DFT results

Task: estimate the DFT-r2SCAN result for Cu in hcp Ru at the symmetric tilt grain boundary with boundary plane (11-23) and rotation axis [1-100] (one impurity atom per 0.83 nm²) (remark: not checked against measurements; the host has moments that may be an artifact).
Answer: energy change on moving the solute from a substitutional site in bulk Ru to its most stable site on either fracture surface -1.48 eV